Calculated properties

HSE06@PBE run on rhombohedral SnSi4C5 (R3m, No. 160), neutral Sn antisite on the Si site (site 3 of 4), 30 atoms per supercell finished: computed widest gap in the density of states around E_F = 1.891 eV, computed occupied-unoccupied gap = 1.891 eV
GGA-PBE run on hexagonal ZrSiC2 (P63mc, No. 186), (11-20) surface plane, 8.2 Å thick (remark: doubtful: it includes the strain energy of another functional's geometry) finished: surface formation energy = 1.04 J m⁻²
AM05 run on kyanite (Al2SiO5), neutral vacancy on the Si sublattice (site 1 of 2), 32-atom cell, μ_i = μ_i(pure element) (remark: doubtful: it includes the strain energy of another functional's geometry) finished: formation energy E_f = 15.24 eV
GGA-PBEsol run on rutile hafnium(IV) oxide, neutral interstitial O, 24-atom cell, O-rich growth conditions finished: formation energy E_f = 1.31 eV